Calculated properties

| compound | case | method | remark | result |
|---|---|---|---|---|
| amorphous InGaZnO4 (cooled at 270 K/ps) | O atom (bonded to 1 In and 2 Ga; 3.05 Å from the defect) at interstitial H (charge -1; as a hydroxyl; nearest metals In at 2.6 Å, In at 2.7 Å, Ga at 2.8 Å, In at 2.8 Å and In at 3.0 Å) | LAK on r²SCAN geometries | such values missed their lab check; a learned potential made the glass; metals trap two of the electrons, and in HSE06 such forms are almost never as stable as charge +1; includes a lasting rearrangement of the glass | electric quadrupole coupling constant C_Q of the O-17 nucleus 4.70 MHz |
| amorphous In-Ga-Zn-O (In:Ga:Zn = 10:1:1) | O atom (bonded to 4 In at 2.05 to 2.41 Å), defect-free, quenched sample 2 | r2SCAN meta-GGA | such values missed their lab check; a learned potential made the glass | electric quadrupole coupling constant C_Q of the O-17 nucleus 2.05 MHz; EFG asymmetry parameter η 0.73 |
| amorphous In-Ga-Zn-O (In:Ga:Zn = 2:1:1) | O atom (bonded to 3 In; 3.20 Å from the defect) at interstitial H (charge -1; as H on metal; nearest metals In at 1.8 Å, In at 2.3 Å, Zn at 2.4 Å, Zn at 3.0 Å and Zn at 3.1 Å) | r2SCAN meta-GGA | such values missed their lab check; a learned potential made the glass; usually not the lowest form at this charge | electric quadrupole coupling constant C_Q of the O-17 nucleus 4.53 MHz; EFG asymmetry parameter η 0.39 |
| amorphous indium gallium oxide with an atomic In:Ga ratio of 3:1 | O atom (bonded to 2 In and 1 Ga at 1.84 to 2.20 Å), defect-free, quenched sample 3 | r2SCAN meta-GGA | such values missed their lab check; a learned potential made the glass | electric quadrupole coupling constant C_Q of the O-17 nucleus 5.86 MHz; EFG asymmetry parameter η 0.58 |